Calculated properties

Compound & System & Theory & Remark & Polar displacement of the metals along the metal-oxygen chain axis [Å] \\
\hline
2D NbOBr$_2$ (monolayer, NbOI$_2$ prototype) & at -2% strain along the halogen-bridged axis with the other axis held, relaxed from a polar start & PBEsol & the same calculation in r2SCAN+rVV10 missed its lab check & 0.102 \\